Calculated properties

## Ag2Hg7P8I6 (C2/m)
r²SCAN+rVV10 results
bulk modulus: 54 GPa

## YNi2Ga (P63/mmc)
DFT (r2SCAN) results
bulk modulus: 102 GPa

## La4SbTe7 (P-4m2)
r²SCAN+rVV10 results
bulk modulus: 60 GPa

## ErNi2Si2 (I4/mmm)
DFT (r2SCAN) results
bulk modulus: 151 GPa

## LiTi2(PO4)3 (R-3c)
DFT (r2SCAN) results
bulk modulus: 102 GPa

## Sr5Zn2Al (I4/mcm)
DFT (r2SCAN) results
bulk modulus: 24 GPa

## Ba2AgSn2 (C2/m)
DFT (r2SCAN) results
bulk modulus: 30 GPa

## Sr2Zn3Ga4Al (P-4m2)
DFT (r2SCAN) results
bulk modulus: 60 GPa

## Fr2TeBr4Cl2 (I4/mmm)
r²SCAN+rVV10 results
bulk modulus: 15 GPa

## NaB(OH)4 (P212121)
DFT (r2SCAN) results
bulk modulus: 38 GPa

## LaNb6Sn6 (P6/mmm)
DFT (r2SCAN) results
bulk modulus: 125 GPa

## CeCr2B6 (Immm)
DFT (r2SCAN) results
bulk modulus: 249 GPa